Formula, Symmetry, System, Functional, Result
TiPtSe₂Te₂, Pm, -, DFT-LDA, electronic DOS in a window of about ±0.2 eV centered on the Fermi energy 0.249 states/eV per atom
BaSrZrPbO₆, F4̄3m, -, DFT (PBEsol), volumetric mass density 6.915 g/cm3; average distance from each atom to its closest neighbor 2.254 Å; a-axis lattice constant 8.410 Å; mean interatomic distance between barium and its 12 nearest neighbouring atoms 2.974 Å; mean interatomic distance between strontium and its 12 nearest neighbouring atoms 2.974 Å
Ti₃Hf₂C₂N₃, R3m, "W_Hf defect (site 1 of 2), 1 in 8", r2SCAN+SOC, electronic DOS in a window of about ±0.4 eV centered on the Fermi energy 0.315 states/eV per atom
Nb-Co-Sn compound NbCoSn, I4̄m2, "neutral V_Co defect, under -1.5% of biaxial strain in the (001) plane, 24-atom cell", DFT (PBEsol), average outward displacement of the defect's nearest neighbors -0.049 Å; maximum displacement of a host atom from its unrelaxed position 0.071 Å